First-principles data

With optB88-vdW//rev-vdW-DF2, we obtain for the reaction HCOOH* → CHOH* + O* on Ru(0001) precovered with 0.6 cymene per nm² (1.59 nm² cell, cymene: p-cymene) (remark: the same calculation in rev-vdW-DF2 missed its lab check on clean surfaces' barriers; the clean surface's cell may differ in width) an energy of the transition state less that on the clean surface, both relative to the gas of -0.05 eV.
Calculations on Ir(CH2CHCH2)3* → Ir(CH2CHCH2)2(CH2CCH2)* + H* on Ir(111) precovered with 5.6 CO/nm² (1.61 nm² cell) with optB88-vdW//rev-vdW-DF2 (remark: the same calculation in rev-vdW-DF2 missed its lab check on clean surfaces' barriers; the barrier may be too low, as DFT didn't follow the whole path; it binds differently on the clean surface) yield an energy of the transition state less that on the clean surface, both relative to the gas of 0.27 eV.
With rev-vdW-DF2, we obtain for HCOOH* → HCOO* + H* on Mo(110) precovered with 4.5 N(CH3)2/nm² (1.12 nm² cell) (remark: this method missed its lab check on clean surfaces' barriers; the barrier may be too high, as the path starts above the reactants' lowest state; the layer rearranges into a higher form than its reference, and a lower one may exist) an energy of the transition state less that on the clean surface, both relative to the gas of 0.55 eV.
With rev-vdW-DF2, we obtain for the reaction Rh(C2H4)2(acac)* + H* → Rh(C2H4)2* + Hacac* on Rh(111) precovered with 10.2 H per nm² (1.57 nm² cell, Hacac: acetylacetone (enol), acac: acetylacetonate) (remark: this method missed its lab check on clean surfaces' barriers; only an estimate, as no saddle converged; the clean surface's cell may differ in width; the clean surface's value is doubtful) an energy of the transition state less that on the clean surface, both relative to the gas of 0.55 eV.